Ag5 Zn1 [Pmmm] / PBEsol (remark: without LO-TO splitting) / highest zone-center phonon: 176 cm⁻¹
ordered Al$_{0.25}$Ga$_{0.75}$As$_{0.25}$Sb$_{0.75}$ [Pmm2] / PET-MAD-S 1.6 (machine-learned potential) / longitudinal speed of sound in a polycrystal: 4.340 km/s / transverse speed of sound in a polycrystal: 2.502 km/s / elastic Debye temperature: 274.5 K
As2 Te5 [Fdd2] / PBEsol (remark: without LO-TO splitting) / highest zone-center phonon: 211 cm⁻¹
Au1 La1 Sn1 [P6$_3$mc], -1% biaxial strain in the (0001) plane / r2SCAN / volume: 26.3 Å³ per atom